Calculated properties

[HSE06+D3] trigonal Mn₃SbAs [P3m1]: calculated band gap = 0.37 eV
[r2SCAN+rVV10] cubic SnBi [Fm-3m]: calculated band gap = 0.00 eV
[DFT-r2SCAN] tetragonal Cr₂TiNb₁₆VO₁₄ [P4/mmm]: calculated band gap = 0.00 eV
[DFT-r2SCAN] tetragonal TiRuO₄ [P-42₁m]: calculated band gap = 0.00 eV
[DFT-HSE06] hexagonal Cs₃Ba₂Mg₃I₁₃ [P6₃/m]: calculated band gap = 4.74 eV
[r2SCAN+rVV10] BeGaSiP3 [P1]: calculated band gap = 1.46 eV
[DFT-HSE06] orthorhombic LiCdGaTe₃ [C222₁]: calculated band gap = 2.11 eV
[DFT-r2SCAN] WB6 [C2/m]: calculated band gap = 0.00 eV
[r2SCAN+rVV10] FeBSe3 [Pmma], no spin: calculated band gap = 0.00 eV
[DFT-r2SCAN] U2OsGa3 [P63/mmc]: calculated band gap = 0.00 eV
[DFT-r2SCAN] Pt4Si [P21/m]: calculated band gap = 0.00 eV
[DFT-r2SCAN] tetragonal CuMg₂GaS₄ [I-42m]: calculated band gap = 2.06 eV
[DFT-HSE06] tetragonal aluminium thiophosphate [I-4]: calculated band gap = 3.50 eV
[DFT-HSE06] hexagonal WAlCN [P6₃mc]: calculated band gap = 0.90 eV
[r2SCAN+rVV10] Al(C2N3)(CN2) [Pmma]: calculated band gap = 3.28 eV
[r2SCAN+U+rVV10] monoclinic NiSn₂O₅ [P2₁/c]: calculated band gap = 1.33 eV
[DFT-HSE06] monoclinic Lu₂Cr₇N₉ [C2/m]: calculated band gap = 2.02 eV
[DFT-HSE06] tetragonal Y₂NF₃ [P4₂/mcm]: calculated band gap = 3.90 eV
[DFT-r2SCAN] Ti3Nb2Sb [C2/m]: calculated band gap = 0.00 eV
[DFT-HSE06] monoclinic CuCo(SCN)₄ [P2/m]: calculated band gap = 0.98 eV
[DFT-r2SCAN] orthorhombic Sr₃La₂As₄ [Cmc2₁]: calculated band gap = 0.96 eV
[r2SCAN+rVV10] orthorhombic Sr₂Y₂Se₅ [Pnnm]: calculated band gap = 1.98 eV
[r2SCAN+U] Y2NiSiO6 [Pca21]: calculated band gap = 3.56 eV
[DFT-HSE06] SrSiF6 [R-3m]: calculated band gap = 10.07 eV